PBEsol gives rhombohedral CoSr2Ge (R3m) a mean atomic volume of 29.8 Å³/atom.